Calculated properties

According to rev-vdW-DF2, CH$_3$C adsorbed on the η2-phase CuAl (001) surface, Al/Cu-terminated, in the b < c < a cell setting (supercell area of 1.23 nm²) (remark: not checked against measurements; the surface itself rearranges; at best metastable in rev-vdW-DF2) has an adlayer formation energy per adsorbate at 9.7/nm², with gaseous CH$_4$ and H$_2$ as reference states of 2.85 eV.
At the rev-vdW-DF2 level, the atomic-Br-covered Al-terminated D023-ZrAl$_3$(110) surface (supercell area of 1.47 nm²) (remark: not checked against measurements) shows an E$_{form}$ per adsorbate (mean, 0.7 nm⁻², Br$_2$(g) reference) of -2.38 eV, an E$_{form}$ per adsorbate (mean, 2.7 nm⁻², Br$_2$(g) reference) of -2.28 eV, an E$_{form}$ per adsorbate (mean, 4.1 nm⁻², Br$_2$(g) reference) of -2.18 eV, an E$_{form}$ per adsorbate (mean, 5.4 nm⁻², Br$_2$(g) reference) of -2.08 eV, an E$_{form}$ per adsorbate (mean, 6.8 nm⁻², Br$_2$(g) reference) of -2.01 eV and an E$_{form}$ per adsorbate (mean, 8.2 nm⁻², Br$_2$(g) reference) of -1.89 eV.